Simulation summary

## lone Co adatom on Cu(100) with Co substituting for one in four surface-layer atoms
DFT (PBEsol) results
remark: a lower site may have been missed; the added element's arrangement is assumed
energy change on exchange with a surface atom: -0.268 eV

## Au/Rh(110) (single adatom)
DFT (PBEsol) results
energy change on exchange with a surface atom: 0.544 eV

## one Co adatom on strained Au(111) (ε<sub>xx</sub> = ε<sub>yy</sub> = +3%)
r2SCAN+rVV10 results
energy change on exchange with a surface atom: -0.379 eV